amorphous In-Ga-Zn oxide (In:Ga:Zn = 4:2:3), O atom (bonded to 2 In and 2 Zn at 2.09 to 2.14 Å), defect-free, quenched sample 2 by LAK on r2SCAN geometries (remark: such values missed their lab check; a learned potential made the glass) => quadrupole coupling C_Q of ¹⁷O 2.10 MHz
amorphous phase of In-Ga-Zn-O with 1:3:6 cation stoichiometry, O atom (bonded to 3 Zn; 3.12 Å from the defect) at an O vacancy holding one H (charge +1; as H on metal; the missing O was bonded to 2 Ga and 2 Zn; nearest metals Ga at 1.9 Å, Zn at 2.1 Å, Zn at 2.5 Å, Ga at 3.0 Å and Zn at 3.1 Å) by r2SCAN (remark: such values missed their lab check; a learned potential made the glass) => quadrupole coupling C_Q of ¹⁷O 4.70 MHz, field-gradient asymmetry η 0.15
amorphous GaZnO_x (Ga/Zn = 1/2), O atom (neighbours Zn at 1.95 Å (which has 4 O), Zn at 1.97 Å (5 O), Zn at 1.98 Å (4 O); H at 2.20 Å; 2.2 Å from the defect) with the most spin in its sphere at interstitial H (charge 0; as H on metal; nearest metals Zn at 1.6 Å, Zn at 1.7 Å, Ga at 2.6 Å, Zn at 2.7 Å and Zn at 2.9 Å) by r2SCAN (remark: a learned potential made the glass; the structure isn't a minimum in HSE06; this form is never the stable one in HSE06) => isotropic ¹⁷O hyperfine coupling -42.0 MHz, principal ¹⁷O hyperfine value (smallest in size) -8.0 MHz, principal ¹⁷O hyperfine value (middle in size) -9.0 MHz, principal ¹⁷O hyperfine value (largest in size) -109 MHz
gaseous BH(NMe2), name: (dimethylamido)hydridoboron by B2GP-PLYP-D3(BJ)//ωB97X-D3(BJ) (remark: not checked against measurements; the ion is at best metastable) => adiabatic electron affinity -0.22 eV, anion vertical detachment energy 0.03 eV